Q: What does PET-OMAD-S (machine-learned potential) give for TaNbC2 [P-6]?
A: The lowest optical phonon frequency at Γ (imaginary shown as negative) is 109.0 cm-1.